Simulation summary

formula  space group  theory  CBM effective mass [m_e]
TlInPb2I6  Amm2  DFT-PBE  0.37